Crystal  System  Functional  Remark  Result
a Si dangling bond (backed by one Ge, one O and one Si) with As in place of the Si near the interface of HfO2/SiO2 on Si0.75Ge0.25(001) strained to Si  0.6 Å into the Si0.75Ge0.25 from interface 1, the upper (001) face of Si0.75Ge0.25 against SiO2  HSE06  one site in one model; this method missed its lab check  Fermi contact coupling of 75As at the atom carrying the most spin, charge state -1 15.0 MHz
arsenic dangling bond with two Ga and one In back-bond neighbors near the interface between Al2O3 and In0.5Ga0.5As(110)  0.6 Å below interface 1 on the In0.5Ga0.5As side, top Al2O3/In0.5Ga0.5As(110) interface  HSE06  one site in one model; the defect moves or rebonds away from this site; a charge may be bound only by the small cell; this method missed its lab check  Fermi contact coupling of 75As at the atom carrying the most spin, charge state 0 20.4 MHz
As replacing In near the interface of Al2O3 on In-terminated InAs(001)  6.8 Å into the InAs from interface 1, the upper cation-terminated (001) face of InAs against Al2O3, at a site bonded to 4 As  HSE06  one site in one model; this method missed its lab check  Fermi contact coupling of 75As at the atom carrying the most spin, charge state +1 229.1 MHz